Calculated properties

With r2SCAN meta-GGA, we obtain for Mo3RuAl5B3 [Cmcm] a net magnetic moment μ of 0.00 Bohr magnetons per atom.
Calculations on the thorium phosphide Th₃P₄ [No. 220] with r2SCAN+rVV10 yield a net magnetic moment μ of 0.00 Bohr magnetons per atom.
With r2SCAN meta-GGA, we obtain for the zinc indium tin phosphide ZnIn₂SnP₄ [No. 121] a net magnetic moment μ of 0.00 Bohr magnetons per atom.
With r2SCAN meta-GGA, we obtain for the niobium technetium hydride Nb₄Tc₄H [No. 123] a net magnetic moment μ of 0.00 Bohr magnetons per atom.
Calculations on α-MgH₂ with HSE06 hybrid DFT yield a net magnetic moment μ of 0.00 Bohr magnetons per atom.
Calculations on K4Ga4Sn12Ge7 [P-43n] with r2SCAN meta-GGA yield a net magnetic moment μ of 0.00 Bohr magnetons per atom.
Calculations on ZrNbN [P4/mmm] with r2SCAN meta-GGA yield a net magnetic moment μ of 0.00 Bohr magnetons per atom.
Calculations on Cs4FeRuO6 [P-1] with r2SCAN+U yield a net magnetic moment μ of 0.00 Bohr magnetons per atom.
Calculations on Mg₃Te₂I₂ [No. 164] with r2SCAN+rVV10 yield a net magnetic moment μ of 0.00 Bohr magnetons per atom.
Calculations on LaTiO2N [Ima2] with r2SCAN meta-GGA yield a net magnetic moment μ of 0.00 Bohr magnetons per atom.
With r2SCAN meta-GGA, we obtain for MgAl₄SiP₆ [No. 4] a net magnetic moment μ of 0.00 Bohr magnetons per atom.
Calculations on Hg2CdZnSeS3 [Cm] with r2SCAN+rVV10 yield a net magnetic moment μ of 0.00 Bohr magnetons per atom.